DFT results

crystal	symmetry	case	method	remark	result
Ba2TiSnO6	#38	-	r2SCAN meta-GGA	doubtful: it includes the strain energy of another functional's geometry	formation energy -3.0 eV per atom
K3LaI6	#225	-	r2SCAN meta-GGA	-	volume 54 Å³ per atom
GaAsS2Se2	#10	-	PBE+D3(BJ)	-	volume 20 Å³ per atom
ordered Mg0.5Zn0.5O	#6	(010) biaxial strain, ε = +2%	DFT (PBEsol)	-	longest distance from Zn to its first shell of neighbours 2.014 Å; strain normal to the (010) plane -1.978 %
GeBiInTe4	-	two-dimensional structure	HSE06@PBE	-	calculated smallest direct gap 1.083 eV
L10-ordered MnGa	-	-	DFT (PBE)	-	net magnetic moment 1.2 μB per atom
ScBi2FeO6	R3	-	DFT (PBEsol)	not the ground state	largest spin moment on one atom 3.682 μB
Mn3VTaO9	#4	-	r2SCAN meta-GGA	-	largest spin moment on one atom 4.260 μB
AlGa2Sb3S9	-	two-dimensional structure	DFT (PBEsol)	-	mean distance to the nearest neighbour 2.498 Å; height between the outermost atoms 6.065 Å; lattice constant a 6.370 Å; mean distance from the S site to its first shell of neighbours 2.619 Å
WSeTe	#186	(0001) biaxial strain, ε = -1.5%	PET-OMat-S+D3(BJ) (machine-learned potential)	-	energy relative to the unstrained cell 6.025 meV/atom; mean in-plane stress, positive in tension -2.960 GPa
GeSi5N8	Pm	+3% biaxial strain in the (010) plane	r²SCAN0	-	calculated smallest direct gap 6.179 eV
LaRhSi3	#107	[100]–[001] shear strain: +1.2%	PET-MAD-S 1.6 (machine-learned potential)	without LO-TO splitting	highest zone-center phonon frequency 339 cm⁻¹
VAlSe3	R32	-	DFT (PBE)	-	net magnetic moment 0.4 μB per atom
glaserite-type Rb3YV2O8	-	-	PBE+U	-	volume 18 Å³ per atom
InGaAlSb3	#44	(100) biaxial strain, ε = +1%	HSE06@PBE	-	calculated band gap 0.7 eV
pyrochlore iridate Nd2Ir2O7	-	(001) biaxial strain, ε = +4.5%	DFT (PBE)	-	density 8.839 g/cm³; mean distance to the nearest neighbour 2.119 Å; shortest distance from Nd to its first shell of neighbours 2.291 Å; longest distance from Nd to its first shell of neighbours 2.605 Å; strain normal to the (001) plane -4.243 %